First-principles data

Within DFT-r2SCAN, interstitial He (Heᵢ) in cubic titanium trialuminide is found to have a binding energy for single-He insertion of -3.37 eV, a partial atomic volume of a single added He atom of 8.6 Å³ and a change in total cell magnetisation on addition of one helium atom of 0.00 Bohr magnetons.

Interstitial He in Y2Al2C3 in R-3m was studied in DFT-r2SCAN, where its binding energy for single-He insertion equals -1.96 eV, its partial atomic volume of a single added He atom equals 4.1 Å³ and its change in total cell magnetisation on addition of one helium atom equals 0.00 Bohr magnetons.

Within DFT-PBEsol, interstitial He (Heᵢ) in TiNb₄Sn₂Si in I4/mcm, no. 140 is found to have a binding energy for single-He insertion of -2.72 eV, a partial atomic volume of a single added He atom of 5.6 Å³ and a change in total cell magnetisation on addition of one helium atom of 0.00 Bohr magnetons.